Formula, Symmetry, System, Method, Remark, Surface energy γ [J m⁻²], observed
TiAs (titanium arsenide), #194, "(112̄0) surface plane, t_film = 3.7 Å", DFT-PBE, -, 0.9, -
AgP₂ (silver phosphide), #14, "(001) surface plane, t_film = 14.5 Å", r2SCAN+D4, doubtful: it includes the strain energy of another functional's geometry, 1.2, -
Mg₂ZnO₃ (magnesium zinc oxide), #71, "(001) surface plane, t_film = 4.5 Å", PET-OMat-S (machine-learned potential), -, 2.1, -
beta-tin Si, I41/amd, "(001) surface, 10.6 Å film", PW91, doubtful: it includes the strain energy of another functional's geometry, 0.7, Si (Fd-3m): surface energy = 1.24 J/m²
GaAl₂P₃ (gallium aluminum phosphide), #44, "(010) surface plane, t_film = 17.4 Å", PBE+D3(BJ), doubtful: it includes the strain energy of another functional's geometry, 1.2, -
CoPtCu intermetallic, #156, "(112̄0) surface plane, t_film = 6.6 Å", DFT-PBEsol, -, 2.2, -
MgAl intermetallic, #10, "(001) surface plane, t_film = 7.6 Å", DFT-PBEsol, -, 0.7, -
ZrMoN₂ (zirconium molybdenum nitride), #187, "(112̄0) surface plane, t_film = 6.0 Å", PET-MAD-S 1.6 (machine-learned potential), -, 1.8, -
theta-Al₂O₃, -, "(001) surface plane, t_film = 5.5 Å", PBEsol+D3, doubtful: it includes the strain energy of another functional's geometry, 1.7, Al2O3 (phase not stated): mean surface energy = 0.905 J/m² (face)
CdSnSb₂ (cadmium tin antimonide), #156, "(112̄0) surface plane, t_film = 4.6 Å", PET-OMat-S (machine-learned potential), -, 0.3, -
CsC₈ (cesium carbide), #191, "(101̄0) surface plane, t_film = 8.6 Å", DFT-PBEsol, -, 2.7, -
ordered CoGe₀.₄Si₀.₆, #123, "(101) surface plane, t_film = 10.8 Å", DFT-PBEsol, -, 1.5, -